- CH₂C(O)CHC(CH₂)O on I-precovered Rh(111) (3.0 I/nm²), surface cell area 1.01 nm²: RPBE//rev-vdW-DF2 (remark: the same calculation in rev-vdW-DF2 missed its lab check on clean surfaces) formation energy referenced to gas-phase CH₄, H₂O and H₂ 7.75 eV, ΔΔE_ads vs. clean surface (positive = weaker binding) 0.62 eV
- gaseous Ir(PF3)3⁻, singlet, anion of: tris(trifluorophosphine)iridium: ωB97X-D3(BJ) Ir(center)–P(ligand) distance 2.146 angstrom, P–Ir–P valence angle 116 deg
- gas-phase oxidative addition Ir(EtCp) + NH3 → IrH(EtCp)(NH2): ωB97X-D3(BJ) ΔS‡ for the triplet channel referenced to the isolated reactants (T = 298 K, p = 1 bar) -156.3 J/(mol K), ΔZPE‡ relative to separated reactants (triplet path) -3.6 kJ mol⁻¹
- cubic TiC in Fm3̄m, zinc impurity atoms dissolved, Δμi ≤ 0 and vacancy E_f ≥ 0 as the only bounds on the rich limits, no limits from other compounds: optB86b-vdW on r2SCAN geometries (remark: not checked against measurements) equilibrium activation energy for diffusion by the interstitial mechanism, relative to its most stable site (Ti-rich limit) 6.05 eV, equilibrium activation energy for diffusion by the interstitial mechanism, relative to its most stable site (C-rich limit) 5.19 eV
- gaseous RhH(PF3)2, name: hydridobis(trifluorophosphine)rhodium: ωB97X-D3(BJ) Rh–H separation 1.519 angstrom, Rh(center)–P(ligand) distance 2.180 angstrom, ∠H–Rh–P 81 deg, P–Rh–P valence angle 143 deg
- splitting of the silicon–hydrogen bond of Si(GeH₃)(SiH₃)(OH)–H (a cluster mimicking SiGe) by HF dissolved in water, associative pathway, 3 additional explicit waters, etchant concentration 1 mol/L: PBE0-D3(BJ)/SMD//B3LYP-D4 (remark: this method missed its lab check) relative Gibbs energy of the pre-reactive complex (25 °C, separated reactants as zero) 17.4 kJ mol⁻¹, Gibbs free energy of the first transition state (Si-F bond formation and 2 H transfers) relative to the separated reactants at 25 °C 60.5 kJ mol⁻¹, Gibbs free energy of the intermediate (adduct) relative to the separated reactants at 25 °C 49.3 kJ mol⁻¹, ΔG(TS2, Si–H cleavage + H transfer) vs. separated reactants at 25 °C 61.7 kJ mol⁻¹, G_rel of the product complex (25 °C, reference: infinitely separated reactants) -60.5 kJ mol⁻¹
- amorphous In-Ga oxide (In:Ga = 1:2), O atom (bonded to 2 In and 1 Ga; 3.58 Å from the defect) at interstitial H (charge -1; as a hydroxyl; nearest metals In at 2.4 Å, In at 2.7 Å, In at 2.7 Å, In at 2.8 Å and In at 3.0 Å): r²SCAN (remark: such values missed their lab check; a learned potential made the glass; it may ionize in a larger cell; metals trap two of the electrons, and in HSE06 such forms are almost never as stable as charge +1; includes a lasting rearrangement of the glass) ¹⁷O quadrupole coupling C_Q (eQV_zz/h) 3.93 MHz, asymmetry ηQ of the quadrupole coupling tensor 0.36
- Ta in Im-3m, in compression along [110], other stresses relaxed: RPBE true compressive stress at 0.8% compression 1.37 GPa, true compressive stress at 2% compression 3.48 GPa, true compressive stress at 4% compression 6.72 GPa, true compressive stress at 6% compression 9.03 GPa, true compressive stress at 8% compression 10.7 GPa, true compressive stress at 10% compression 12.2 GPa
- substitutional defect Mg_Si in an unsupported MoSi₂N₄ sheet one monolayer thick: rev-vdW-DF2 (remark: an unsure charge correction; such values missed their lab check) (2−/1−) thermodynamic transition level above the valence band edge 1.17 eV, (2−/1−) thermodynamic transition level below the conduction band edge 0.60 eV, ε(-1/-2) − E_vac -4.41 eV
- the reaction MoO(OH)Cl2* → MoOCl2* + OH* on Si-terminated Mo5Si3(110): rev-vdW-DF2 (remark: this method puts whole depositions too far uphill; a bond is so stretched that an adsorbate may be little more than its pieces) energy change of the surface reaction, each species adsorbed on its own -0.13 eV
- gas-phase reaction CrBr3 → CrBr2 + Br: PBE0-D3(BJ) bond dissociation enthalpy at 298 K 224.5 kJ mol⁻¹, reaction entropy ΔSr (298 K, 1 bar) 132 J/(mol K)
- slab model of the tetragonal Hf₀.₅Zr₀.₅O₂ (101) surface (P42/nmc, free-standing, 5 cation layers), pristine surface, alternating planes of hafnium and zirconium, indexed using lattice parameters 3.6, 3.6 and 5.2 Å: r2SCAN+rVV10 (remark: the same calculation in HSE06 missed its lab check; the k-mesh can miss a band edge) ionization energy from the bulk VBM averaged over both surfaces 7.64 eV
- low-density amorphous InGaZnO₄ (5.24 g/cm³), O atom (bonded to 2 Ga and 1 Zn; 3.70 Å from the defect) at interstitial H (charge -1; as a hydroxyl; nearest metals Zn at 2.6 Å, In at 2.7 Å, In at 2.7 Å, Ga at 3.0 Å and Ga at 3.3 Å): HSE06 on r2SCAN geometries (remark: such values missed their lab check; a learned potential made the glass; metals trap two of the electrons, and in HSE06 such forms are almost never as stable as charge +1; includes a lasting rearrangement of the glass) ¹⁷O quadrupole coupling C_Q (eQV_zz/h) 5.94 MHz
- the fcc Cu(111) / 12 H atoms per nm² / fcc Cu(111) junction, listed from the bottom up, close-packed rows parallel, the two leads aligned: GGA-PBEsol (remark: the same calculation in r2SCAN missed its lab check; an idealized interface) work of separation at the weakest cut 2.08 J/m2
- 4-formula-unit SrTiO₃ perovskite supercell with 1 Mg substituted for Ti and 2 La for Sr, lowest-energy configuration found, zero stress, space group P1, pseudocubic axes with a ≤ b ≤ c: PBEsol on r2SCAN+rVV10 geometries (remark: not checked against measurements) mean Ti Born charge Z* parallel to a 5.97 e, average Ti Born charge Z* parallel to b 5.95 e, average Born effective charge of Ti along the c axis 6.12 e, mean Mg Born charge Z* parallel to a 2.50 e, average Mg Born charge Z* parallel to b 2.62 e, average Born effective charge of Mg along the c axis 2.48 e
- a-InGaZnO (In:Ga:Zn = 1:3:6), O atom (bonded to 1 Ga and 2 Zn; 3.26 Å from the defect) at interstitial H (charge -1; as a hydroxyl; nearest metals Ga at 2.3 Å, Zn at 2.4 Å, Zn at 2.5 Å, Zn at 2.6 Å and Zn at 2.6 Å): r²SCAN (remark: such values missed their lab check; a learned potential made the glass; metals trap two of the electrons, and in HSE06 such forms are almost never as stable as charge +1; includes a lasting rearrangement of the glass; the sign means little, as η is near 1) ¹⁷O quadrupole coupling C_Q (eQV_zz/h) -4.05 MHz, asymmetry ηQ of the quadrupole coupling tensor 0.98
- solid Ga(C9H11F6N2O)(Me)2 (C9H11F6N2O has SMILES CN(C)CCN=C(C=C([O-])C(F)(F)F)C(F)(F)F), molecular crystal, P21/c, Z = 4 per primitive cell, hypothetical packing taken from the In analogue, ordered model of a disordered structure: r2SCAN-D4//rev-vdW-DF2 (remark: the same calculation in rev-vdW-DF2 missed its lab check on differences between like compounds) vibrationless sublimation energy Δ_subE at 0 K 102.1 kJ mol⁻¹, ΔH_subl at T = 298 K 96.0 kJ mol⁻¹, van der Waals (D4) contribution to the static-lattice sublimation energy 60.0 kJ mol⁻¹
- layer-ordered wurtzite AlN with Y on 8.33% of cation sites, all in every second (0001) cation layer, no applied stress, Al₄₄Y₄N₄₈ supercell, polarization reversed uniformly by way of the layered hexagonal phase: HSE06 on r2SCAN+rVV10 geometries (remark: not checked against measurements) polarization switching barrier 247.4 meV per formula unit
- reaction Ir(cod)(Cp)* → Ir(cyclo[CCH2CH2CHCHCH2CH2CH])(Cp)* + H* on Ir(111), cod: 1,5-cyclooctadiene: rev-vdW-DF2 (remark: this method missed its lab check) reaction barrier measured from the adsorbed reactant 0.36 eV, TS energy vs. gas-phase reactant -0.86 eV
- gaseous Ge(NH2)4, name: tetraaminogermane: ωB97X-D3(BJ) net atomic charge of germanium in the Hirshfeld scheme 0.53 e, Hirshfeld partial charge of each amido group -0.13 e
- V_O + H + F complex near the a-HfO₂/a-In₂O₃ interface, in the amorphous HfO₂, 0.0 Å away from interface 1: r²SCAN (remark: one site in one model; a lower structure may be missing; not checked against measurements) binding energy (positive if bound) relative to a free H atom and a free F atom (charge +2 before and after) 8.89 eV, binding energy (positive if bound) relative to a free H atom and a free F atom (Fermi level at the VBM of amorphous In2O3) 8.89 eV, binding energy (positive if bound) relative to a free H atom and a free F atom (Fermi level at mid-gap of amorphous In2O3) 8.89 eV, binding energy (positive if bound) relative to a free H atom and a free F atom (Fermi level at the CBM of amorphous In2O3) 8.89 eV
- Mg at the Σ5 (001) twist grain boundary in bcc Mo, 1.01 solute atoms per nm²: r²SCAN (remark: this method missed its lab check) solute segregation energy from its most stable site in bulk Mo to the most favourable segregation site (negative for exothermic segregation) -0.34 eV
- Sn-doped, O-deficient polar orthorhombic Pca2_1 HfO₂ with Sn on 6.25% of cation sites and uncompensated vacancies on 3.12% of O sites, zero external stress, one Hf₃₀Sn₂O₆₂ SQS supercell, one domain, index 1 for the long axis and 3 for the polar axis, pointing along P relative to fluorite: HSE (remark: not checked against measurements) piezoelectric charge coefficient (d33) -1.2 pm/V, piezoelectric charge coefficient (d31) -4.9 pm/V, piezoelectric charge coefficient (d32) -2.3 pm/V, piezoelectric charge coefficient (d15) -5.2 pm/V, piezoelectric charge coefficient (d24) 5.2 pm/V, d33,f of a substrate-clamped film along the c axis -3.07 pm/V
- the gas-phase reaction TiH → Ti + H: a collision-limit estimate on ωB97M(2)//PBE0-D3(BJ) (remark: not checked against measurements; a ground state's spin is unsure) log10 of the upper-bound first-order rate constant (s⁻¹) in the high-pressure limit at 200 °C -8.7, log10 of the upper-bound first-order rate constant (s⁻¹) in the high-pressure limit at 300 °C -4.6, log10 of the upper-bound first-order rate constant (s⁻¹) in the high-pressure limit at 400 °C -1.7